Computed values

diffusion of hydrogen along the Σ3 (111)[1-10] symmetrical tilt grain boundary in face-centered cubic aluminum | RPBE (remark: the same calculation in r2SCAN missed its lab check) | migration barrier of the interstitial H (along [1-10]) 0.18 eV | migration barrier of the interstitial H (along [11-2]) 0.18 eV